Computed values

otherwise H-covered silicon(001)-2×1, strained by +1.5% in-plane, reaction Cl* + H* → HCl(g) (recombinative desorption; both atoms leave one Si atom) with both atoms from the first of two neighbouring top atoms that aren't dimerised (SiH-Cl and SiH-H), 2.44 nm² surface cell by transition-state theory on HSE06-D3(BJ)//r²SCAN+rVV10 (remark: r2SCAN+rVV10 missed its lab check on barriers) => log₁₀ of the first-order rate constant for barrier crossing at 400 °C, in s⁻¹ -6.0, log₁₀ of the first-order rate constant for barrier crossing at 600 °C, in s⁻¹ -1.4, log₁₀ of the first-order rate constant for barrier crossing at 800 °C, in s⁻¹ 1.5, log₁₀ of the first-order rate constant for barrier crossing at 1000 °C, in s⁻¹ 3.4
α-cristobalite SiO2(101) with 4.9 single silanols per nm², reaction O-VOCl2* + H2O → O-VOCl(OH)* + HCl (co-reactant's ligand exchange; following O-H* + VOCl3 → O-VOCl2* + HCl; the grafted V is bonded to one O of the surface), 1.63 nm² cell by transition-state theory on HSE06-D3(BJ)//r²SCAN+rVV10 (remark: r2SCAN+rVV10 missed its lab check on barriers; the products lie above the transition state) => log10[k(300 °C)/s⁻¹], starting from the adsorbed state 6.5, log10[k(400 °C)/s⁻¹], starting from the adsorbed state 7.2